Crystal  Symmetry  System  Theory  Result
Sb2Te3  R-3m, no. 166  nanosheet, 1 monolayer  HSE06  VBM depth below vacuum 5.05 eV
Cs2ReCl6  Fm-3m, no. 225  V_{Re}⁰ center, 36-atom supercell  r2SCAN  mean outward relaxation of the nearest neighbours around the defect 0.648 Å; maximum host-atom displacement 0.648 Å
Al2NP  P3m1, no. 156  Hg_{Al} center (3-fold site), 1 in every 18, with -0.5% equibiaxial strain parallel to (0001) in the ordered crystal's frame  PET-OMat-S (machine-learned potential)  ΔE_sub 2.34 eV
RuIrW2O10  Cm, no. 8  -  PBE  average distance from Ir to its 6 nearest neighbors 1.989 Å; average distance from Ru to its 6 nearest neighbors 1.975 Å
IrCo2Ni2Al5  R3m, no. 160  Sn_{Al} center (next to 4 Co and 4 Ni), x_Sn = 5%  PBEsol  lattice parameter a 4.096 Å; c-axis length 25.09 Å; average of the 8 shortest interatomic distances from the doping site 2.562 Å; relative change in volume per atom 1.353 %
Fe2Ni2AuCu  Pm, no. 6  -  AM05  average DOS within approximately ±0.4 eV of the Fermi level 0.905 states/eV per atom; DOS spin polarization near EF -58.36 %; largest on-site spin moment 2.674 μB
LiNbSO  Pmm2, no. 25  V_{Li}⁰ center, relative to the pure elements, supercell of 32 atoms  PET-MAD-S 1.6 (machine-learned potential)  formation energy E_f 1.48 eV
NbSi6C7  R3m, no. 160  P_{Si} center (site 5 of 6), x_P = 16.7%  PBE  average DOS within approximately ±0.4 eV of the Fermi level 0.210 states/eV per atom